Computed values

1. Mg2NiCu (110) surface [Fm-3m], film 4.3 angstroms in thickness: r2SCAN workfunction 3.49 eV
2. LaYGe3 (001) surface [Cmcm], film 4.0 angstroms in thickness: PBEsol workfunction 3.84 eV
3. Fe4CoPt3 [I4/mmm], (100) surface, 3.8 Å film: HISS (remark: doubtful: the cells may be in different spin or electronic states, so their differences needn't come from the stated change) workfunction 4.58 eV
4. Ti2Nb3N5 (110) surface [I4/mmm], film 8.6 angstroms in thickness: HSE06 workfunction 2.76 eV
5. ScPtIn2 (001) surface [Cmcm], film 3.8 angstroms in thickness: HSE06 workfunction 3.89 eV
6. Ba4Sr2Ca3 (010) surface [C2/m], film 7.0 angstroms in thickness: HISS workfunction 2.52 eV
7. SrMgPtGa2 (100) surface [Imm2], film 6.5 angstroms in thickness: PBEsol workfunction 3.52 eV
8. AlB2-type MgB2 (10-11) surface, film 12.7 angstroms in thickness: rMS-RPBEl workfunction 3.30 eV